First-principles data

With r2SCAN meta-GGA, we obtain for Nb2W (space group I4/mmm) an ωp of 7.39 eV, a Fermi velocity vF (rms) of 5.87 ×10⁵ m/s, a ρλ of 6.06 ×10⁻¹⁶ Ω m², a ħω_p,min of 6.28 eV, an ωp,max of 7.88 eV and a product of resistivity and electron mean free path along the most favourable axis of 5.35 ×10⁻¹⁶ Ω m².